First-principles data

Compound & Theory & Remark & Result \\
\hline
gas-phase reaction [WO2Cl2]2 → 2 WO2Cl2 & r2SCAN-D4//PBE0-D3(BJ) & not checked against measurements & 298 K dissociation enthalpy 69.0 kJ mol⁻¹ \\
the gas-phase reaction [InH2(vinyl)]2 → 2 InH2(vinyl) & PBE0-D3(BJ) & not checked against measurements & 298 K dissociation enthalpy 90.2 kJ mol⁻¹; entropy change of the reaction at 298 K and 1 bar 178 J/(mol K) \\